ordered Zr0.5Ti0.5O2(010) surface [P2/c] by r2SCAN -> valence band maximum below the vacuum level 8.28 eV
P2Se6Sn2(010) surface [Pc] by r2SCAN+rVV10 -> valence band maximum below the vacuum level 5.73 eV
AgHgSe(201) surface [C2/m] by r2SCAN -> valence band maximum below the vacuum level 5.54 eV
H3NNaO3P(10-10) surface [P63] by r2SCAN -> valence band maximum below the vacuum level 5.24 eV
MgGa2SiN4 [I-42m], (102) surface by r2SCAN -> valence band maximum below the vacuum level 5.28 eV
NaO6SrWY(100) surface [F-43m] by r2SCAN -> valence band maximum below the vacuum level 5.01 eV
AgGaHg2S4(120) surface [Pmn21] by r2SCAN+rVV10 -> valence band maximum below the vacuum level 6.00 eV
AgAsSe2 [R-3m], (11-23) surface by r2SCAN -> valence band maximum below the vacuum level 5.10 eV
OSY(100) surface [Cmce] by r2SCAN -> valence band maximum below the vacuum level 6.20 eV
ordered Cd0.8Zn0.2S(120) surface [I-4] by r2SCAN -> valence band maximum below the vacuum level 6.22 eV
RuSi15N32 [R-3], (0001) surface by r2SCAN -> valence band maximum below the vacuum level 4.52 eV
BaAu2SnS4 [C2221], (011) surface by r2SCAN -> valence band maximum below the vacuum level 5.87 eV
BeCd4Te5(210) surface [I-4] by r2SCAN -> valence band maximum below the vacuum level 5.53 eV
BiNbO4 [Pnna], (010) surface by r2SCAN+rVV10 -> valence band maximum below the vacuum level 5.56 eV
BeTe [P4/nmm], (001) surface by r2SCAN+rVV10 -> valence band maximum below the vacuum level 5.11 eV
S3V(001) surface [P21/m] by r2SCAN+D4 -> valence band maximum below the vacuum level 5.19 eV